First-principles data

Within PBEsol, monoclinic CaO₆Br₂ in C2/c, no. 15 is found to have a transverse elastic wave velocity in the polycrystal of 2.024 km s⁻¹ and an elastic-constant Debye temperature T_D of 273.6 K.
Within MACE-MPA-0 (machine-learned potential), orthorhombic Ni₅Cu₃ in Cmmm, no. 65 is found to have a lowest ω_opt(Γ) (< 0 if imaginary) of 124.4 cm^-1.